Calculated properties

Q: What does r2SCAN meta-GGA give for monoclinic Ba3V4O13 in C2/c?
A: The formation energy is -2.96 eV per atom.

Q: What does PET-OMAD-S (machine-learned potential) give for Ba4Ag2N in P21/m?
A: The formation energy is -0.24 eV per atom.

Q: What does HSE06 hybrid DFT give for tetragonal Sr2SbBr in I41/amd?
A: The formation energy is -1.66 eV per atom.

Q: What does DFT (PBEsol) give for Ni4Al in I4/m?
A: The formation energy is -0.33 eV per atom.

Task: estimate the DFT (PBEsol) result for orthorhombic NbFe4B2 in Cmmm.
Answer: formation energy -0.40 eV per atom

Q: What does PET-OMAD-S (machine-learned potential) give for monoclinic IrSnSe4 in C2/m (remark: doubtful: it includes the strain energy of another functional's geometry)?
A: The formation energy is -0.34 eV per atom.

Q: What does r2SCAN meta-GGA give for monoclinic La2Co2PbGe3Si2 in C2?
A: The formation energy is -0.47 eV per atom.

Task: estimate the DFT (PBEsol) result for monoclinic Sc2Zr2Se5S in Pm.
Answer: formation energy -1.57 eV per atom

Q: What does MACE-MPA-0 (machine-learned potential) give for tetragonal TaTiRu4Rh2Al4 in I4mm?
A: The formation energy is -0.78 eV per atom.

Task: estimate the DFT (PBEsol) result for orthorhombic KNa2P in Pmmn.
Answer: formation energy -0.29 eV per atom

Q: What does DFT-LDA give for CaPt2Au4 in I4/mmm (remark: doubtful: it includes the strain energy of another functional's geometry)?
A: The formation energy is -0.36 eV per atom.

Q: What does HSE06 hybrid DFT give for monoclinic LaBi2Sn3O6Br3 in Cm?
A: The formation energy is -1.59 eV per atom.

Task: estimate the RPA@r2SCAN result for monoclinic K2RbAg3O6 in P2/m.
Answer: formation energy -0.74 eV per atom

Task: estimate the r2SCAN meta-GGA result for Zr4SeS3 in C2.
Answer: formation energy -1.76 eV per atom

Task: estimate the HSE06 hybrid DFT result for SrBiO2Cl in P21/m.
Answer: formation energy -2.06 eV per atom

Task: estimate the r2SCAN meta-GGA result for rhombohedral Ca3LaNi8 in R3m.
Answer: formation energy -0.17 eV per atom